crystal  symmetry  system  theory  remark  result
amorphous In-Ga-Zn oxide (In:Ga:Zn = 10:1:1)  -  105 O atoms, defect-free, quenched sample 7  DFT (r2SCAN)  not checked against measurements; a learned potential made the glass  mean initial-state ΔEB(O 1s) for the 13 sites with 2 In + 1 Ga coordination (zero at the mean of all O sites) -0.04 eV; mean initial-state O 1s BE of the 4 atoms with a first shell of 2 In, 1 Ga and 1 Zn minus that of all O atoms 0.59 eV; mean initial-state 1s binding energy of the 25 O atoms bound to 3 In minus that of all O atoms -0.28 eV; mean initial-state ΔEB(O 1s) for the 7 sites with 3 In + 1 Ga coordination (zero at the mean of all O sites) 0.17 eV; mean initial-state ΔEB(O 1s) for the 15 sites with 3 In + 1 Zn coordination (zero at the mean of all O sites) 0.16 eV; mean initial-state 1s binding energy of the 36 O atoms bound to 4 In minus that of all O atoms 0.06 eV
ordered Hf0.5Zr0.5O2  Pc, No. 7  Ta-on-Hf substitution, net magnetization 1 μB (q = -2), 0 μB (q = -3)  HISS  one charge is never the lowest (negative U); this method missed its lab check  (2-/3-) charge transition level above the VBM 5.87 eV; (2-/3-) charge transition level below the CBM 0.62 eV
supported Al4 cluster on low-cristobalite SiO2(101) covered with OSiMe3 at 2.4 groups/nm² and OH at 2.4 groups/nm²  -  most stable 3D or vertical isomer  r2SCAN+rVV10  may include a change of the surface itself; an atom lies within the surface  min. d(Al–Al), intracluster 2.47 Å; d_min(O_surf) 1.95 Å; total Hirshfeld spin moment of the cluster 0.0 μ_B; metal–support adhesion energy of the whole cluster, with the free cluster held in its adsorbed shape (positive if bound) 0.98 eV
In-Zn-O in the amorphous phase (In:Zn at. ratio 1:1)  -  Zn atom (neighbours O at 1.87, 1.95 and 2.12 Å; H at 1.71 Å; nearest metal In at 2.88 Å; 1.71 Å from the defect) at an O vacancy holding one H (charge +1; as H on metal; the missing O was bonded to 2 In and 2 Zn; nearest metals Zn at 1.9 Å, In at 2.1 Å, In at 2.2 Å, Zn at 2.3 Å and Zn at 3.0 Å)  r2SCAN ΔSCF  not checked against measurements; a learned potential made the glass; without the cell's charged background, about 0.2 eV higher per unit of positive charge  Zn 2p chemical shift in binding energy, referenced to the average of all Zn sites in the defect-free film 0.41 eV